DFT results

r²SCAN predicts that Co$_{2}$OsGe$_{2}$As$_{4}$ in P2$_{1}$/c has a heat of formation of -0.14 eV/atom.
r2SCAN+U predicts that Ba$_{2}$Sr$_{2}$Ni$_{8}$V$_{7}$MoO$_{32}$ in C2 has a heat of formation of -2.25 eV/atom.
r²SCAN predicts that Hf$_{3}$CBi in Cmcm has a heat of formation of -0.58 eV/atom.
r²SCAN gives Mg$_{4}$ThN$_{4}$ in I4/m a heat of formation of -1.09 eV/atom.
r2SCAN+rVV10 gives Ag$_{2}$ZnSnTe$_{3}$S in Cm a heat of formation of -0.26 eV/atom.
r²SCAN predicts that Ba$_{8}$Ta$_{7}$O$_{24}$ in P$\bar{3}$m1 has a heat of formation of -3.25 eV/atom.
r²SCAN predicts that Ni3Cu2Pb in P4/nmm has a heat of formation of 0.09 eV/atom.
r²SCAN gives BeGaAsTe in I2$_{1}$2$_{1}$2$_{1}$ a heat of formation of -0.41 eV/atom.
LDA predicts that ScCu$_{2}$Si$_{2}$ in I4/mmm has a heat of formation of -0.57 eV/atom.
r2SCAN+rVV10 gives MgRu3Os3Al2Si7 in P-1 a heat of formation of -0.57 eV/atom.
r²SCAN predicts that Mg$_{24}$Pt$_{16}$Zn$_{9}$ in R3m has a heat of formation of -0.69 eV/atom.
r2SCAN+rVV10 predicts that ordered RhIn$_{0.5}$Ga$_{0.5}$ in P4/mmm has a heat of formation of -0.63 eV/atom.
r²SCAN gives Pb$_{2}$AcBr$_{2}$F$_{5}$ in C2/m a heat of formation of -2.90 eV/atom.
r²SCAN gives 24R-carborundum a heat of formation of -0.29 eV/atom. In experiments on SiC (phase not stated), the formation enthalpy is -65.29 kJ/mol (298.15 K).
r²SCAN gives Y$_{6}$ZnS$_{5}$ in P4/nmm (non-spin-polarized) a heat of formation of -1.96 eV/atom.
r²SCAN predicts that TlNb$_{13}$O$_{33}$ in Pmmm has a heat of formation of -2.81 eV/atom.